CoPtCu₂ (I4̄m2, no. 119) / r2SCAN / lattice parameter a: 3.696 Å / unit-cell parameter c: 7.324 Å / crystal density: 12.65 g/cm3 / nearest-neighbor distance averaged over all atoms: 2.602 Å / shortest interatomic contact: 2.602 Å
La₂Pt₂Pd₄B (I4/mmm, no. 139) / r2SCAN / lattice parameter a: 6.077 Å / unit-cell parameter c: 8.549 Å
IrRhCo₂ (I4̄m2, no. 119), Ni-on-Rh substitution, 1/9 substitution / PBEsol / lattice parameter a: 3.606 Å / unit-cell parameter c: 7.356 Å / mean dopant–neighbour distance over the 12 closest atoms: 2.541 Å / lattice volume change on a per-atom basis: -0.610 %
InAl₂BP₄ (C2, no. 5), Ga-on-B substitution, 1/6 substitution / r2SCAN / lattice parameter a: 7.694 Å / unit-cell parameter b: 10.81 Å / unit-cell parameter c: 3.808 Å / mean dopant–neighbour distance over the 4 closest atoms: 2.451 Å / lattice volume change on a per-atom basis: 1.728 %
pseudolyonsite (Cu₃V₂O₈), Fe-on-Cu substitution (site 2 of 2), 1/6 substitution / r2SCAN (remark: not the ground state) / lattice parameter a: 6.277 Å / unit-cell parameter b: 7.959 Å / unit-cell parameter c: 6.417 Å / mean dopant–neighbour distance over the 4 closest atoms: 1.941 Å / lattice volume change on a per-atom basis: 0.415 %
sodalite-type Ca₄Al₆O₁₃ / PBEsol / lattice parameter a: 8.784 Å; vs experiment: a = 8.86 Å (sodalite type, single crystal, X-ray diffraction)
A15 V3Ge (Pm-3n), Sb substituting for Ge, 1 in 8 / r2SCAN / lattice parameter a: 4.759 Å / mean dopant–neighbour distance over the 12 closest atoms: 2.727 Å / lattice volume change on a per-atom basis: 1.462 %
CaMnSb₂ (P4/nmm, no. 129) / r2SCAN (remark: not the ground state) / lattice parameter a: 4.348 Å / unit-cell parameter c: 11.20 Å